Calculated properties

TmAu₃ in Pmmn, (100)-oriented surface, TmAu₃-terminated, with TmAu₃ beneath / r²SCAN / work function Φ: 4.19 eV
Co7Ni3 in Amm2, (001) surface, ending in CoNi over CoNi and 2 Co / r²SCAN / work function Φ: 4.64 eV